Compound & Symmetry & Theory & Phonon mean free path at 50% cumulative lattice thermal conductivity at 600 K (BTE, r2SCAN+U) [nm] & Γ$_{4ph}$/Γ$_{total}$ of heat-carrying phonons at 600 K (r2SCAN+U, BTE) [%] \\
\hline
VP$_2$O$_7$ & Fdd2, orthorhombic & r²SCAN+U & 1.3 & 35.7 \\